{"compound": "Ag1 Br4 Cd1", "space_group": "P2/m", "method": "r2SCAN+rVV10 shifted to the HSE06 gap", "RI at 589 nm (along b)": 2.16, "refractive index at 589 nm for light polarized at 22° to a": 1.62, "index of refraction at 589 nm for light polarized 16° from the c-axis": 1.95}